{"compound": "tetragonal Au3CuTi4", "space_group": "P4mm", "method": "DFT-r2SCAN", "interband ε_2 averaged over 800–2500 nm": 27}
{"compound": "Sc3Ir4P4", "space_group": "Immm", "method": "DFT-r2SCAN", "interband ε_2 averaged over 800–2500 nm": 19}
{"compound": "orthorhombic PtScSi3", "space_group": "Cmmm", "method": "DFT-r2SCAN", "interband ε_2 averaged over 800–2500 nm": 28}
{"compound": "tetragonal Rh5ScY4", "space_group": "P4/mmm", "method": "DFT-r2SCAN", "interband ε_2 averaged over 800–2500 nm": 33}